First-principles data

[HSE06 with charged-cell correction] 4H-SiC, doped with 10^20.25 cm⁻³ Al, grown at 2200 °C with anion share 1 and 10^−3 bar of hydrogen, annealed at 1250 °C (remark: hydrogen from H2 or its compound with the anion, whichever gives it the lower chemical potential): acceptor level = 0.213 eV